Simulation summary

Formula & Symmetry & Case & Functional & Distance from the P atom to its nearest neighbour, Ga (charge -1) [Å] & Displacement of the P atom from the lattice site (charge -1) [Å] \\
\hline
ZnInGaO₄ & R3m & P_O, site 3a, first coordination shell 3 × Ga, average site–Ga distance 1.91 Å & HSE06 & 2.17 & 0.40 \\
monoclinic Ga₂O₃ & - & P_O, 4i site, CN = 3 (Ga), mean d = 1.87 Å & r²SCAN & 2.17 & 0.56 \\